Computed values

Cu7Al6 (#166) by PET-OMat-S (machine-learned potential) → ΔHf -0.15 eV per atom
CaPdO3 (P6322) by RPA@r2SCAN → ΔHf -1.60 eV per atom
BaAl4O7 (Pmn21) by PBEsol → ΔHf -3.09 eV per atom
TaIr3 (#166) by rev-vdW-DF2 (remark: doubtful: it includes the strain energy of another functional's geometry) → ΔHf -0.68 eV per atom
Cu2CdIn2Se5 (#8) by r2SCAN → ΔHf -0.59 eV per atom
LaScAl2 (#123) by MS-PBEl (remark: doubtful: it includes the strain energy of another functional's geometry) → ΔHf -0.40 eV per atom
Hg2Zn4SSe5 (Cm) by LDA (remark: doubtful: it includes the strain energy of another functional's geometry) → ΔHf -0.45 eV per atom
ScNbSi (#139) by HSE06 (remark: doubtful: it includes the strain energy of another functional's geometry) → ΔHf -0.70 eV per atom
FeAuZn (#129) by PBEsol → ΔHf -0.05 eV per atom
NbMo2Pt (#40) by PBEsol → ΔHf -0.23 eV per atom
Co2NiTe6 (#162), sheet, 1 monolayer by LDA → ΔHf -0.12 eV per atom
BaAg2SnTe2SSe (#1) by MACE-MPA-0 (machine-learned potential) → ΔHf -0.65 eV per atom
Sr2CaAu2 (#127) by BLYP (remark: doubtful: it includes the strain energy of another functional's geometry) → ΔHf -0.82 eV per atom
HfZr5MnZn5 (#44) by r2SCAN → ΔHf -0.25 eV per atom
Ti2NiP (#11) by N12 → ΔHf -1.02 eV per atom
Cu2HgSiSeTe3 (#8) by PET-OMat-S (machine-learned potential) → ΔHf -0.15 eV per atom